Computed values

compound	space group	functional	reflectivity at 450 nm [%]	reflectivity at 550 nm [%]	reflectivity at 633 nm [%]	reflectivity at 650 nm [%]
Nb12Sn3Bi	Pmmm	r2SCAN	54	55	57	57
tetragonal SrPdPtGe2	I-4m2	r2SCAN	35	47	48	48
tetragonal Pt2FeGa	P4/mmm	r2SCAN	55	55	56	55
monoclinic La8MgZn2	C2/m	r2SCAN	67	69	69	68
CaCoGe2	Cmcm	r2SCAN	36	38	48	49
tetragonal ScZr4Zn	P4/mmm	r2SCAN	51	56	56	56
tetragonal CaNiAl3	I4mm	r2SCAN	54	49	65	66
monoclinic Ba2Au7Ga2	C2/m	r2SCAN	49	51	55	55
tetragonal SrCuSn6	P4/mmm	r2SCAN	67	69	71	71
hexagonal UCoGa	P-62m	r2SCAN	55	57	59	59
tetragonal SrPt3Ge	P4/nmm	r2SCAN	56	62	62	62
L10 NbIr	-	r2SCAN	61	57	52	51
tetragonal LaPtGa6	P4/mmm	r2SCAN	55	56	56	55
trigonal SrMgIrO6	P312	r2SCAN	48	47	40	38
SrAu6In4	P-6	r2SCAN	61	66	74	75
rhombohedral Gd (gadolinium)	R-3m	r2SCAN	49	49	48	50
Ti2Ni-type Mg2Pd	-	r2SCAN	57	66	73	74
monoclinic Mg2Ag5In3	C2/m	r2SCAN	77	76	73	73
tetragonal Nb5GaGe2	I4/mcm	r2SCAN	51	53	54	55
hexagonal Ti3V2Si3	P6_3/mcm	r2SCAN	50	52	58	59
tetragonal Pu5Os3	I4/mcm	r2SCAN	56	58	59	60
Zn2Sn2As3N	C2	r2SCAN	34	37	38	39
tetragonal YAuO	P4/nmm	r2SCAN	48	55	51	50
tetragonal Pt12In3Bi	P4/mmm	r2SCAN	61	61	64	65
orthorhombic CaLa3Cu2	Pmc2_1	r2SCAN	51	63	64	64
Mg3RhAg	Cmcm	r2SCAN	54	51	61	63
monoclinic AuSe2Br	Cm	r2SCAN+rVV10	46	47	50	51
YPtP	P63/mmc	r2SCAN	34	34	39	41
cubic TaFe4Ni	F-43m	r2SCAN	55	62	60	61
tetragonal ScHf2Ir3	P4/mmm	r2SCAN	44	47	56	56
monoclinic Co2RhSe6	C2/m	r2SCAN	51	54	53	52
orthorhombic Ba2Pd5Au5	Pmmm	r2SCAN	53	52	54	54